DFT results

gaseous Ru(allyl)Br(CO)3, name: (allyl)bromotricarbonylruthenium by ωB97X-D3(BJ) -> ZPE 2.716 eV
gaseous Hf(OMe)3(SMe), name: (methanethiolato)trimethoxohafnium by ωB97X-D3(BJ) -> ZPE 4.453 eV